Calculated properties

Si–N bond-breaking reaction between NH2O⁻ and a cluster mimicking silicon nitride (Si(NH2)2(OH)-NHSiH3) under aqueous conditions, with 3 extra explicit water molecules and 1 M etchant, via an associative route
functional: ωB97M-V/SMD//B3LYP-D4
remark: this method missed its lab check; ωB97M-V's Si-N barriers are far below those from measured etch rates
gas-phase electronic part of the Gibbs energy barrier at 25 °C: 66.2 kJ/mol
continuum solvation part of the Gibbs energy barrier at 25 °C: -8.0 kJ/mol
zero-point part of the Gibbs energy barrier at 25 °C: -6.1 kJ/mol
thermal enthalpy part of the Gibbs energy barrier at 25 °C: -4.8 kJ/mol
entropic (-TΔS) part of the Gibbs energy barrier at 25 °C: 12.7 kJ/mol

molybdenum in Im-3m, no. 229, migration of the S interstitial, S in 6-fold Mo coordination at the rate-determining saddle point for three-dimensional diffusion
functional: DFT (r2SCAN)
shortest S-Mo distance: 2.17 Å
distance of S from the nearest ideal Mo site: 1.73 Å
length of S's hop: 0.73 Å

amorphous In-Ga-Zn oxide (In:Ga:Zn = 3:1:2), In atom (bonded to 6 O; 3.53 Å from the defect) at an O vacancy (charge +2; the missing O was bonded to 3 In and 1 Zn; nearest metals In at 2.4 Å, In at 2.5 Å, In at 2.6 Å, Zn at 2.8 Å and In at 3.5 Å)
functional: DFT (r2SCAN)
remark: not checked against measurements; a learned potential made the glass; without the cell's charged background, about 0.2 eV higher per unit of positive charge; with the core hole its sign may differ
initial-state In 1s binding-energy shift (relative to its element's mean in the defect-free film): -0.34 eV
initial-state In 1s binding-energy shift (relative to the same atom without the defect): 0.02 eV

layered hexagonal (held flat) Al0.67Sc0.33N with Ge on 18.8% of the cation sites and compensating vacancies on 6.25% of the cation sites, stress-free, one quasi-random Al20Sc16Ge9N48 cell
functional: DFT (r2SCAN)
remark: not checked against measurements
energy relative to the wurtzite phase: 129.9 meV per formula unit

YAgSb2 in P4/nmm, no. 129, r2SCAN-relaxed structure
functional: r2SCAN + Boltzmann transport with a constant relaxation time
remark: this method missed its lab check on Hall coefficients for a constant mean free path; a component's sign depends on the scattering that is assumed; may not be converged; so anisotropic that a polycrystal's value can lie far from the mean
ordinary weak-field Hall coefficient at 295 K (negative if electron-like) (field along a): -19.6 ×10⁻¹⁰ m³/C
ordinary weak-field Hall coefficient at 295 K (negative if electron-like) (field along c): -1.00 ×10⁻¹⁰ m³/C
ordinary weak-field Hall coefficient at 295 K (negative if electron-like) (averaged over directions): -13.4 ×10⁻¹⁰ m³/C

gas-phase dissociative electron attachment e⁻ + Ti(NMe2)(OH)2 → Ti(OH)2 + NMe2⁻
functional: CCSD(T)//ωB97X-D3(BJ)
remark: not checked against measurements
thermochemical threshold energy at 0 K: 3.24 eV

gas-phase reaction CoCp(CO)2 + Si(NH2)4 → Co(NH2)(CO)2 + Si(NH2)3(cyclo[CHCHCHCHCH]), second reactant: a molecular model of an amino group; surface modeled: silicon nitride
functional: PW6B95-D3(BJ)//ωB97X-D3(BJ)
remark: not checked against measurements; the saddle lies below the separated products; another of the model's groups binds in the highest saddle, which may lie too low
activation enthalpy at 298 K (from separated reactants, singlet path): 165.1 kJ/mol

substitutional F on the O site in amorphous Ga-Zn-O (Ga:Zn = 2:1), on a threefold-coordinated O site with Ga neighbors at 1.87, 1.90 and 1.94 Å in the pristine host
functional: HISS
remark: a learned potential made the glass; not checked against measurements; one site in one model
reaction energy of filling the O vacancy (negative if favourable) (from ½F2, charge 0 when empty and +1 when filled, Fermi level at the conduction band minimum): -3.51 eV
reaction energy of filling the O vacancy (negative if favourable) (from ½F2, charge +2 when empty and +1 when filled, Fermi level at the conduction band minimum): -5.55 eV

low-density a-InGaZnO4 (ρ = 5.24 g/cm³), O atom (bonded to 1 In, 2 Ga and 1 Zn; 3.54 Å from the defect) at interstitial H (charge -1; as H on metal; nearest metals Ga at 1.6 Å, In at 2.7 Å, Ga at 2.7 Å, Ga at 2.9 Å and Zn at 2.9 Å)
functional: LAK on r2SCAN geometries
remark: such values missed their lab check; a learned potential made the glass; usually not the lowest form at this charge
quadrupole coupling C_Q of ¹⁷O: -2.54 MHz

the aqueous conversion of [Pb(NO3)(OH)(H2O)2] (roughly square pyramidal, singlet, ligand bound by 2 O) to [Pb(NO3)(OH)] (trigonal pyramidal, singlet, ligand bound by 2 O), balanced by liquid water; ligand, in any protonation state: nitrate
functional: PBE0-D3(BJ)/SMD//B3LYP-D4 with no outer waters
remark: not checked against measurements
standard Gibbs energy change at 25 °C: -3.0 kJ/mol

cyclo-C(CF3)CHC(CF3)OSiO adsorption structure on Rh(211)
functional: r2SCAN+rVV10//rev-vdW-DF2
remark: the same calculation in rev-vdW-DF2 missed its lab check; the slab's lower magnetic state isn't used
formation energy (against HF(g), CH4(g), H2O(g), SiH4(g) and H2(g)): 5.25 eV

methylated amorphous SiO2 as a model for SiOCH, with 2.8 Si–CH3 nm⁻² and 1.4 OH nm⁻², reaction O-H* + MoCp2H2 → O-MoH2(C5H5)* + CpH (MoCp2H2 = bis(cyclopentadienyl)dihydridomolybdenum), surface cell area 1.45 nm²
functional: HSE06-D3(BJ)//r2SCAN+rVV10
remark: not checked against measurements; one patch of a glass that a learned potential made; the slab may have a lower form
reaction energy (from the separated reactants to the adsorbed products): -0.17 eV
reaction energy (from the separated reactants to the separated products): 1.21 eV
reaction energy (from the separated reactants to the separated products, with the surface annealed): 0.95 eV
desorption energy of the gaseous product: 1.38 eV